Rh atom dissolved interstitially in amorphous SiBCN with 8% H content, charge +1, mean over cells' lowest sites; DFT (r2SCAN) (remark: this method missed its lab check; the glass is a bond-switching model; the guest binds to a flaw of the glass in some cells; charge or spin leaves the guest in some cells; an electronic state is unsure); d_min(Rh–X), X = any neighbouring atom 1.98 Å